Calculated properties

| crystal | symmetry | case | method | remark | result | observed |
|---|---|---|---|---|---|---|
| Sc3Ga2N5 | I4/mmm | - | LAK | doubtful: it includes the strain energy of another functional's geometry | E_form -1.31 eV atom⁻¹ | - |
| WGa4 | No. 71 | - | PET-OMat-S (machine-learned potential) | - | modulus of rigidity (Hill average) 39.84 GPa; isotropic Young's modulus in the Voigt–Reuss–Hill (VRH) scheme 106.5 GPa | - |
| ordered Ge2.5Si0.5N4 | No. 82 | - | MACE-MPA-0 (machine-learned potential) | - | average volume per atom 11.4 Å3/atom | - |
| ordered In0.5Ga0.5Sb | No. 156 | -2% biaxial strain in the (10-10) plane | LDA | - | lowest zone-center optical phonon frequency (negative if imaginary) 19.75 1/cm | - |
| ScCrH2 | No. 47 | +2% uniaxial strain along [001] | PBEsol | - | magnetic moment per atom 0.54 Bohr magnetons per atom | - |
| BaSrHfZrO6 | No. 166 | -2% uniaxial strain along [1-100] | PBEsol | - | mean transverse normal strain 0.544 % | - |
| Zn4SnSeTe4 | No. 99 | - | PBE | - | computed Eg 0.00 eV | - |
| ordered Ga0.5Al0.5P | No. 156 | - | PBE+D3(BJ) | without LO-TO splitting | ω_max(Γ) 448 1/cm | - |
| MoCoSi | P-62m | +0.75% uniaxial strain along [11-20] | PBE | - | a 6.038 Å; c-axis lattice parameter 3.611 Å; D_calc 7.962 g/cm^3; average nearest-neighbour interatomic distance 2.381 Å; smallest first-neighbour distance of molybdenum 2.510 Å; longest Mo bond length in the first coordination shell 3.163 Å | - |
| PtPdSi | No. 6 | - | PBEsol | - | E_form -0.72 eV atom⁻¹ | - |
| Ba3Hf2Te7 | I4/mmm | - | PET-MAD-S 1.6 (machine-learned potential) | - | E_form -1.47 eV atom⁻¹ | - |
| Hf4ZrC2N3 | Imm2 | -1.5% biaxial strain in the (001) plane | PET-OMat-S (machine-learned potential) | - | average volume per atom 11.9 Å3/atom | - |
| Fe5Ni3 | No. 21 | - | LDA | - | magnetic moment per atom 1.85 Bohr magnetons per atom | Fe0.625Ni0.375 (alloy): saturation moment per atom = 1.914 μB (2 K, mean moment, mainly fcc) |
| TlAuAs2 | No. 123 | - | PET-MAD-S 1.6 (machine-learned potential) | - | E_form 0.24 eV atom⁻¹ | - |
| MgY2NiAg | No. 65 | +3% biaxial strain in the (100) plane | PBEsol | doubtful | density of states N(E) averaged over approximately EF ± 0.2 eV 0.795 states/eV per atom | - |
| Sn2CS2 | No. 139 | - | PBE+D3(BJ) | - | E_form 0.37 eV atom⁻¹ | - |
| ordered Ti0.5Zr0.5O2 | No. 4 | - | GLLB-SC | doubtful | mh* (harmonic average over directions) 2.633 m_0 | - |
| NbVN2 | P3m1 | - | WC | - | density of states N(E) averaged over approximately EF ± 0.2 eV 0.387 states/eV per atom | - |
| NaRu3Si2 | No. 191 | - | PET-OMat-S (machine-learned potential) | - | E_form -0.07 eV atom⁻¹ | - |
| Pb3ZnSe4 | No. 156 | - | WC | - | electron effective mass 0.43 m_0 | - |
| cubic zinc telluride | - | -4.5% uniaxial strain along [110] | PBE0 | - | computed Eg 2.44 eV | unstrained ZnTe (cubic, F-43m): band gap = 2.26 eV (300 K) |
| HfZrNbN3 | No. 44 | +2.25% biaxial strain in the (100) plane, other dimensions held | PBE | - | density of states N(E) averaged over approximately EF ± 0.2 eV 0.362 states/eV per atom; average in-plane stress (tensile positive) 12.83 GPa | - |
| Mg3CdS3Se | No. 38 | - | PBE | without LO-TO splitting | ω_max(Γ) 322 1/cm | - |
| GaP | F-43m | on the lattice of GaAs | PBE | - | ν (Hill average) 0.102; polycrystalline longitudinal sound velocity 5.220 km/s; S-wave velocity of the polycrystalline material 3.476 km/s; Debye characteristic temperature from elastic data 393.6 K | unstrained GaP (F-43m): Poisson's ratio = 0.31 (single crystal), longitudinal speed of sound = 6.32 km/s (298 K), transverse speed of sound = 3.75 km/s; unstrained GaP (sphalerite, F-43m): Debye temperature = 446 K |
| hexagonal diamond elemental silicon | No. 194 | +1% biaxial strain in the (10-10) plane, other dimensions held | LDA | - | lowest zone-center optical phonon frequency (negative if imaginary) 104.0 1/cm | - |
| Pd3Ag3Sn2 | No. 25 | - | LDA | - | E_form -0.27 eV atom⁻¹ | - |
| ordered Hf0.75Zr0.25N | No. 65 | +1% biaxial strain in the (001) plane | PBE | - | a 6.505 Å; unit-cell edge length b 9.190 Å; c-axis lattice parameter 3.194 Å; D_calc 11.87 g/cm^3; average nearest-neighbour interatomic distance 2.266 Å; smallest first-neighbour distance of nitrogen 2.243 Å | - |
| ordered WSe1.25Te0.75 | No. 8 | +0.8% biaxial strain in the (100) plane | SevenNet-0+D3(BJ) (machine-learned potential) | - | E_strain 1.560 meV per atom; average in-plane stress (tensile positive) 1.407 GPa | - |
| ZrCr2N3 | No. 139 | - | PBEsol | not the ground state | single-crystal elastic constant C13 104.4 GPa; single-crystal elastic constant C33 569.7 GPa; single-crystal elastic constant C44 119.2 GPa; largest single-site spin moment (m_max) 2.129 μB | - |
| Ba5SnO6 | - | two-dimensional structure, on the lattice of Pb5SnO6 | PBE | doubtful | ionization energy 1.38 eV | - |
| MgZn2O3 | No. 186 | +2.4% uniaxial strain along [1-100] | PBEsol | - | E_strain 2.494 meV per atom; σ_uniaxial (tensile > 0) 2.947 GPa | - |
| CsKNiF6 | No. 216 | - | PBE | - | electron effective mass 4.26 m_0 | - |